First-principles data

Ta2MnIn (space group P4/mmm) by r2SCAN+SOC => DOS within ~0.2 eV of E_F 0.583 states/eV per atom
Mn5Fe (space group Amm2) by r2SCAN+rVV10 => DOS within ~0.2 eV of E_F 1.178 states/eV per atom
RuS2 (space group P42/mnm) by r2SCAN => DOS within ~0.2 eV of E_F 0.361 states/eV per atom
In3GaO (space group Pm-3m) by r2SCAN => DOS within ~0.2 eV of E_F 0.537 states/eV per atom, C11 48.50 GPa, C12 51.47 GPa, C44 -14.34 GPa
Hg3Sn2Se2Te3 (space group C2/m) by PBEsol => DOS within ~0.2 eV of E_F 0.341 states/eV per atom, Hill-averaged shear modulus G_H 18.33 GPa, modulus of elasticity (Hill average) 49.42 GPa, Poisson's ratio from the Hill-averaged bulk and shear moduli 0.348, polycrystalline longitudinal sound velocity 3.023 km/s, transverse acoustic velocity v_T in polycrystalline form 1.460 km/s
Hf6ScGaN (space group P3m1) by WC => DOS within ~0.2 eV of E_F 0.973 states/eV per atom
CaIrInSn (space group Cmc21), at 2 GPa by TM => DOS within ~0.2 eV of E_F 0.453 states/eV per atom
La4ZnAg5 (space group Amm2) by PBEsol+D3(BJ) => DOS within ~0.2 eV of E_F 0.850 states/eV per atom
Ti5Mo4Al (space group P4/mmm) by PBEsol => DOS within ~0.2 eV of E_F 1.335 states/eV per atom
ordered Ta0.5Nb0.5Rh3 (space group P4/mmm), (001) biaxial strain, ε_∥ = -4.5%, ε_⊥ = 0 by AM05 => DOS within ~0.2 eV of E_F 0.476 states/eV per atom
2H-NbSe2 (space group P63/mmc) by vdW-DF3-opt1 => DOS within ~0.2 eV of E_F 0.962 states/eV per atom
D019 MoIr3, uniaxial [1-100] strain of +1.5% by HSE06 => DOS within ~0.2 eV of E_F 0.475 states/eV per atom, strain energy 5.385 meV/atom, uniaxial normal stress (compression negative) 8.298 GPa